DFT results

* Heusler LiPd2Ge in Fm-3m, (1 1 0) surface plane, 10.6 Å film: WC work function 4.20 eV
* orthorhombic CoAuSi2 in Pmn2_1, (0 1 0) surface plane, 11.0 Å film: DFT-PBEsol density of states within about 0.2 eV of the Fermi level 0.353 states/eV per atom